{"formula": "TiTaRu₂", "sg": "Fm3̄m", "case": "at 6 GPa", "xc": "revPBE", "remark": "doubtful", "density of states within about 0.2 eV of the Fermi energy [states/eV per atom]": 0.851}
{"formula": "ordered GaP₀.₅As₀.₅", "sg": "F4̄3m", "xc": "PBEsol", "formation energy [eV per atom]": -0.35}